Calculated properties

Cs3Ag3As2 [R-3m] by PBEsol => formation energy -0.34 eV/atom
BaPt4O8 [R-3m] by PBEsol => formation energy -0.79 eV/atom
HfMn2Al5 [I4/mmm] by PBEsol => formation energy -0.35 eV/atom
Ti3VC2P2 [P-6m2], P-6m2 ordered phase, 20% dissimilar pairs by r²SCAN => formation energy -1.08 eV/atom